| crystal | space group | case | method | remark | result |
|---|---|---|---|---|---|
| Au₃IPRb | No. 156 | +1.5% [112̄0]/[0001] shear strain | GGA-PBEsol | doubtful | minimum distance from I to its nearest neighbors 2.801 angstrom; longest I–X distance (X = first-shell neighbor) 2.824 angstrom |
| Br₃Cs₂Ge₂I₃ | No. 8 | -3.6% biaxial strain parallel to (001) | GGA-PBEsol | doubtful | minimum distance from I to its nearest neighbors 2.773 angstrom |
| I₃In₄Sb₃ | No. 10 | - | GGA-PBEsol | - | minimum distance from I to its nearest neighbors 2.904 angstrom; longest I–X distance (X = first-shell neighbor) 3.243 angstrom |
| AsIW | No. 6 | - | r2SCAN+D3(BJ) | - | minimum distance from I to its nearest neighbors 2.700 angstrom; longest I–X distance (X = first-shell neighbor) 2.820 angstrom |